First-principles data

r²SCAN+rVV10 predicts that Ga-doped polar orthorhombic ZrO2 (Pca2₁) with Ga on 6.25% of cation sites and charge-compensating vacancies on 1.56% of O sites ((111) epitaxial film, biaxial strain of +1%, alloy modelled by one Zr30Ga2O63 SQS, spatially uniform switching where the spacer layers turn polar and the polar layers turn into spacers) has a mean anion displacement relative to the cations of 0.449 Å and a path-averaged dynamical charge of the anion of -1.96 e.
PBEsol on HSE06 geometries predicts that a complex of a silicon substitutional on aluminum and a magnesium substitutional on aluminum in theta-Al2O3 (space group C2/m) (charge -1, spin 1/2, on the Al site with 4 O at a mean 1.77 Å and the Al site with 6 O at a mean 1.93 Å, about C1 symmetry, nucleus: Mg with 6 O at 2.00 to 2.13 Å, part of the defect, 3.36 Å from the atom with the most spin) (remark: this charge is never the stable one) has a ²⁵Mg nuclear quadrupole coupling constant of -4.65 MHz and a site spin magnetisation (Voronoi-cell integration) of 0.001 electrons.
DD-PBE0 on HSE06 geometries predicts that a complex of a cobalt interstitial and indium at a substitutional site in diamond cubic Si (space group Fd-3m) (charge 0, spin 1, about C3v symmetry, nucleus: Si with 4 Si at 2.33 to 2.39 Å and 1 Co at 2.46 Å, 2.46 Å from the atom with the most spin, mean of 3 alike) (remark: the isotropic part lacks core polarization) has an isotropic HFCC of ²⁹Si of -4.32 MHz and a ²⁹Si anisotropic HFCC A_aniso (A∥ = A_iso + 2A_aniso) of 1.03 MHz.
harmonic transition-state theory on r²SCAN+rVV10//rev-vdW-DF2 gives AlI3* + CuCl* -> AlClI3* + Cu* on Al/Cu-terminated θ CuAl2 (101) (remark: the same calculation in rev-vdW-DF2 missed its lab check on barriers; the path's real top is probably higher; only an estimate, as no saddle converged; further bonds break past the saddle) a log10 of the forward rate constant in s⁻¹ at 200 °C, per site at unit coverages of 4.9, a log10 of the forward rate constant in s⁻¹ at 300 °C, per site at unit coverages of 6.3, a log10 of the forward rate constant in s⁻¹ at 400 °C, per site at unit coverages of 7.4 and a 300 °C reverse rate constant per site at unit coverages, log10(k/s⁻¹) of 13.1.
RPBE on r²SCAN geometries predicts that Y migration by the vacancy mechanism in Pd2Si (space group P-62m) (on Pd's site, paired with a vacancy of Pd) (remark: not checked against measurements) has a solute–vacancy binding energy (positive = attractive) of 0.11 eV.
ωB97M-V//ωB97X-D3(BJ) gives gaseous LaEt3 (name: triethyllanthanum) (remark: not checked against measurements) a vertical ionization energy of 7.49 eV, an adiabatic ionisation potential (AIP) of 6.61 eV, an adiabatic electron affinity (AEA) of 0.08 eV and a vertical electron detachment energy of the anion of 0.47 eV.
PBEsol gives the band of the symmetric N-H stretch of weakly hydrogen-bonded NH2 bonded to Hf and Si (one mode per cell) at the reacting site after the step N-H* + HfBr4 → N-HfBr3* + HBr on β-Si3N4(0001) with 6.0 NH2 and 6.0 NH per nm² (1.5 nm² cell) (remark: not checked against measurements; the product may have lower forms) an out-of-plane IR intensity per cell of 1.7 km/mol.
PBEsol on HSE06 geometries gives Si on B's site next to a vacancy of N in h-BN (space group P63/mmc) (at the measured lattice, charge +1, spin 1/2, about C2 symmetry, nucleus: N with 3 B at 1.42 to 1.47 Å, 1.42 Å from the atom with the most spin, mean of 2 alike) an isotropic hyperfine parameter A_iso of ¹⁴N of 1.91 MHz, a dipolar hyperfine coupling T of ¹⁴N (A∥ = A_iso + 2T) of 0.88 MHz, a C_Q(¹⁴N) of -0.42 MHz and a site spin magnetisation (Voronoi-cell integration) of 0.007 electrons.
r²SCAN on r²SCAN+rVV10 geometries gives an S atom (in C2H5S; bonded to C, and to 4 Ti of the surface) of reacted EtSH (split into C2H5S (on Ti) and H (on Ti)) on clean Ti(0001) (areal coverage of 0.84 per square nanometer) (remark: other products may be lower) a ground-state Bader charge of S of -0.97 e, a q_Bader(S) with the core hole (hole charge included) of -0.76 e and an adsorbate Bader electron gain in the core-hole state (overstates charge transfer) of 0.65.
HSE06 on r²SCAN geometries predicts that an O atom (bonded to 2 Ga and 1 Zn; 3.10 Å from the defect) at an O vacancy (charge +2; the missing O was bonded to 2 Ga and 1 Zn; nearest metals Zn at 2.6 Å, Ga at 2.9 Å, Ga at 3.0 Å, Zn at 3.1 Å and Zn at 3.2 Å) in amorphous indium gallium zinc oxide with an atomic ratio of In:Ga:Zn = 1:1:2 (remark: such values missed their lab check; a learned potential made the glass; includes a lasting rearrangement of the glass) has a C_Q(¹⁷O) of 4.11 MHz.
DD-r²SCAN predicts that a zinc substitutional on hafnium in HfSiO4 (space group I41/amd) (spin-polarized, total moment 1 μB at charge state +1 and 0 μB at charge state 0) (remark: the same atoms are lower as another defect; such values missed their lab check) has a vertical luminescence energy for conduction-band electron capture, initial defect charge +1 of 5.71 eV and a vertical valence-band-to-defect transition energy, initial charge +1 of 2.88 eV.
RPBE//rev-vdW-DF2 gives CH3NH2/Pt(111) (remark: the same calculation in rev-vdW-DF2 missed its lab check on binding energies) a Gibbs adsorption energy within the harmonic approximation at 200 °C and 10 Pa of 0.63 eV, a Gibbs adsorption energy within the harmonic approximation at 300 °C and 10 Pa of 0.87 eV and a Gibbs adsorption energy within the harmonic approximation at 400 °C and 10 Pa of 1.12 eV.
r²SCAN predicts that interstitial hydrogen close to the interface between pseudomorphic In0.5Ga0.5As and InP(001) (3.1 Å deep on the In0.5Ga0.5As side of interface 1, q = +1 bonds to 1 As, q = -1 bonds to 1 Ga) (remark: one site in one model; its depth differs with its charge; the same calculation in HSE06 missed its lab check) has a U_eff = E(q+1) + E(q−1) − 2E(q) at q = 0 of -0.54 eV.
binary-encounter-Bethe (BEB) theory on Hartree-Fock orbitals with an ωB97M-V threshold gives gaseous BMe3(OMe2) (name: (dimethyl ether)trimethylboron) (remark: this method missed its lab check) a peak value of the total electron ionisation cross-section Q_ion of 18.5 Å².
LDA gives monolayer CuYP2S6 with a CuInP2S6-type structure (antipolar, every other row of unit cells flipped, at the polar lattice constant) (remark: not checked against measurements) a total energy minus that of the polar form of -75.3 meV per 10-atom cell.
HSE06 predicts that a tungsten substitutional on magnesium in normal spinel MgAl2O4 has a shortest W–O separation, defect charge +1 of 1.91 Å, a tungsten displacement from the lattice site in the +1 charge state of 0.34 Å, a shortest W–O separation, defect charge 0 of 1.93 Å, a tungsten displacement from the lattice site in the 0 charge state of 0.32 Å, a shortest W–O separation, defect charge -2 of 1.99 Å and a tungsten displacement from the lattice site in the -2 charge state of 0.49 Å.
r²SCAN+rVV10//rev-vdW-DF2 predicts that the reaction NiCp(NO)* → Ni(Cp)* + NO* on Al/Ni-terminated NiAl(110) precovered with 12.8 Al per nm² (0.94 nm² cell) (remark: the same calculation in rev-vdW-DF2 missed its lab check on clean surfaces' barriers; the surface itself rearranges; it binds differently on the clean surface) has a ΔE_TS relative to the clean surface (gas-phase reference for both) of -0.78 eV.
r²SCAN+rVV10//rev-vdW-DF2 predicts that the reaction AlH3(N(CH3)3)* → AlH2(N(CH3)3)* + H* on Al/Ir-terminated IrAl(110) precovered with 2.9 CH2CHCH2 per nm² (slab area 1.02 × 10⁻¹⁴ cm² per cell) (remark: the same calculation in rev-vdW-DF2 missed its lab check on clean surfaces' barriers; a bond is so stretched that an adsorbate may be little more than its pieces; only an estimate, as no saddle converged) has a reaction barrier measured from the adsorbed reactant of 0.46 eV.
r²SCAN gives a free-standing 0.56 nm diameter [100] nanowire of Mo3Al (space group Pm-3n) (8 atoms per repeat, as Al2Mo6, 300 K, current along the wire) (remark: not checked against measurements; another spin state competes) a G_ball of 3.65 G₀, an area-normalized ballistic conductance of 1.15 ×10¹⁵ S/m², a ballistic G/A as a fraction of the bulk value of 2.01 and a bulk-normalized conductivity (CRTA, same τ as bulk) of 2.64.
r²SCAN+rVV10 predicts that the reaction Si-O + HF → Si-F + H-O of one molecule with one Si-O bond in amorphous Na2Si2O5 (at one 1.61 Å bond picked as typical, with the attacked Si bonded to 4 O, and the leaving O to 2 Si at an angle of 162° to the bond, in the product) (remark: a learned potential made the glass; other bonds change too) has an internuclear distance r between the attacked silicon and the leaving oxygen of 3.72 Å, a distance from the molecule-derived F to the attacked Si site of 1.62 Å, a separation between the incoming molecule's F and the transferred H of 1.80 Å and an interatomic distance between the departing O and the migrating H of 0.97 Å.
r²SCAN gives the 84 O atoms in amorphous ternary oxide containing gallium and zinc in a mole ratio of 1 to 2 (pristine structure from quench run 5) (remark: not checked against measurements; a learned potential made the glass) a standard deviation of the initial-state O 1s core-level shift across atoms of 0.37 eV, a lowest O 1s core-electron binding energy (CEBE) shift from the site average in the initial-state picture of -1.02 eV and a highest initial-state O 1s core-level shift (CLS) with respect to the atoms' mean binding energy of 0.82 eV.
r²SCAN+rVV10//rev-vdW-DF2 predicts that the reaction MoO2(acac)2* → MoO2(acac)* + acac* on Mo(110) precovered with 3.4 C2H5 per nm² (1.75 nm² cell, acac: acetylacetonate) (remark: the same calculation in rev-vdW-DF2 missed its lab check on clean surfaces' barriers; the barrier may be far too high, as the path may not begin at the reactant's lowest pose; the barrier may be far too high, as the top wasn't joined to the reactant; no saddle, as the path falls straight to the products) has a proposed-path barrier height above the adsorbed initial state of 0.69 eV and an apparent activation energy along the proposed path, relative to the reactant in the gas phase of -5.04 eV.
rev-vdW-DF2//r²SCAN+rVV10 predicts that the ligand transfer F* + SiCl3(CH3) → Cl* + SiFCl2(CH3), which hands Cl to a top Sc atom (originally bonded to 5 F) on ScF3(100) (5-fold-coordinated site) (periodic surface cell, 1.62 nm² in area) (remark: r2SCAN+rVV10 missed its lab check on barriers; a more strongly bound state lies off this path; the barrier may be largely the molecule's release from another site) has an effective activation energy E_a,eff (largest uphill climb from any state to a later one, desorption included) of 0.36 eV.
HSE06 predicts that an N dangling bond (backed by three Ga) with added F near the interface of SiO2 on the polar faces of GaN (1.1 Å into the GaN from interface 2, the N face, (000-1), of GaN against SiO2) (remark: one site in one model; the site was built around H, so may be tight; a lower structure may be missing; a nearby site is lower; a lower state of another sort isn't counted; not checked against measurements) has an energy gain on capture of a free F atom (positive if bound) without change of the charge state 0 of 1.44 eV.